Calculated properties

cubic Li<sub>3</sub>Cd (Fm-3m, cubic)
functional: DFT (PBEsol)
average DOS within approximately ±0.2 eV of the Fermi level: 0.444 states/eV per atom
mean magnitude of the group velocity on the Fermi surface: 7.839 10⁵ m/s